Mo2P3As [Cm]
functional: DFT (PBEsol)
density of electronic states g(E) within roughly 0.2 eV on either side of the Fermi level: 0.167 states/eV per atom

W2Co3Pt4 [C2/m]
functional: DFT (r2SCAN)
density of electronic states g(E) within roughly 0.2 eV on either side of the Fermi level: 0.597 states/eV per atom
near-E<sub>F</sub> spin polarization: -56.16 %
largest atomic spin magnetic moment: 1.792 μ_B

La<sub>3</sub>Zn<sub>2</sub> [I4/mmm], (101) face, slab thickness = 7.3 Å
functional: DFT (r2SCAN)
density of electronic states g(E) within roughly 0.2 eV on either side of the Fermi level: 0.942 states/eV per atom

Au [R-3m], (0001) surface, 4.8 Å film
functional: hybrid DFT (HSE06)
density of electronic states g(E) within roughly 0.2 eV on either side of the Fermi level: 0.245 states/eV per atom